DFT results

Mo(CO)6 adsorbed on fluorinated monoclinic HfO2(001), with 7.6 bridging F per nm², coverage 0.95 per nm², intact
functional: r²SCAN+rVV10
remark: one of several forms of this termination; the surface is metastable, as it has a lower form
shortest bond from adsorbate O to surface Hf: 2.50 Å
largest Mo-C bond length change upon adsorption: -0.026 Å
largest C-O bond length change upon adsorption: 0.011 Å